First-principles data

Zr3GeO8 [C2/m] by LDA (VWN) -> calculated band-gap energy 2.17 eV
Sn2GeSiO8 [Pmmm], [010]–[100] shear strain: +1.5% by GGA-PBEsol -> calculated band-gap energy 1.12 eV